Computed values

1. a Si dangling bond (backed by two C and one N) with added F near the interface of nitrided SiO2 on 4H-SiC(11-20), 0.7 Å into the 4H-SiC from interface 1: HISS (remark: one site in one model; the site was built around H, so may be tight; a lower structure may be missing; not checked against measurements) reaction energy of defect passivation against molecular F2, with the Fermi level half the band gap above the 4H-SiC valence band edge (positive if endothermic, negative if exothermic) -6.07 eV, energy of passivation by HF with release of 1/2 H2 (exothermic if negative), Fermi level at mid-gap of 4H-SiC -3.03 eV